{"formula": "InMe3 adsorbed on bare Si(100), with buckled dimers (p(2×2))", "case": "coverage 0.85 per nm², intact", "xc": "r2SCAN+rVV10", "remark": "at best metastable, as a reacted form is lower in r2SCAN+rVV10", "d_min(In_ads-Si_surf) [Å]": 2.83, "largest adsorption-induced change in In-C bond length [Å]": 0.038}